crystal, case, theory, remark, result
"methylated amorphous SiO2 (a model of SiOCH), with 2.8 Si-CH3 and 1.4 OH per nm²", "reaction OH* + BuNH2 → C4H10N* + H2O (BuNH2 = butylamine), 1.45 nm² cell", ωB97M-V//r²SCAN+rVV10, r2SCAN+rVV10 missed its lab check on barriers; one patch of a glass that a learned potential made; the slab may have a lower form, "E_TS − E_IS, with the adsorbed state as initial state (IS) 1.57 eV; apparent barrier (transition state vs. separated reactants) 0.54 eV"
"Si(100)-(2×1), with one H on each dimer atom", "etch step (*Si)2(*SiH)SnH + HCl(g) → (*Si)2SnHCl + *SiH2 (HCl breaking the Sn-Si dimer bond; Sn in place of the reacting Si atom), 1.18 nm² cell", HSE06-D3(BJ)//r²SCAN+rVV10, r2SCAN+rVV10 missed its lab check on barriers, E(TS) − E(adsorbed reactants) 1.30 eV; E(TS) − E(separated reactants) 1.13 eV; reverse barrier height 1.74 eV; overall activation barrier ΔE‡ (largest uphill difference between any state and a subsequent one) 1.30 eV